Simulation summary

ωB97M-V//r2SCAN+rVV10 predicts that the reaction O-H* + Ru(C6H6)(chd) → O-Ru(C6H6)(chd·H)* (Ru(C6H6)(chd) = (benzene)(1,3-cyclohexadiene)ruthenium) at a full inhibitor layer of acetic acid (bound by AcOH + OH* → C2H3O2* + H2O; 0.7 per nm²) on methylated amorphous SiO$_{2}$ as a model for SiOCH, with 2.8 Si–CH$_{3}$ nm⁻² and 1.4 OH nm⁻² (1.45 nm² cell) (remark: not checked against measurements; a spectator ligand has slipped on or left its metal; from a constrained structure, not a true saddle; one patch of a glass that a learned potential made; the slab may have a lower form) has an energy of the transition state with respect to the separated reactants of 1.63 eV, a reaction barrier from the adsorbed state of 2.31 eV and a shift of the transition-state energy by the inhibitor, inhibited less uninhibited surface, each at its best site of 1.50 eV.